Computed values

wurtzite AlN, Sc-S pair (Sc_Al–S_N), charge 0, spin 1/2, about Cs symmetry, nucleus: Al with 4 N at 1.84 to 1.91 Å, 3.1 Å from the atom with the most spin, mean of 2 alike / r²SCAN on HSE06 geometries (remark: the isotropic part lacks core polarization) / ²⁷Al isotropic hyperfine coupling constant: 1.36 MHz / axial part b of the aluminum-27 hyperfine interaction (A∥ = A_iso + 2b): 2.29 MHz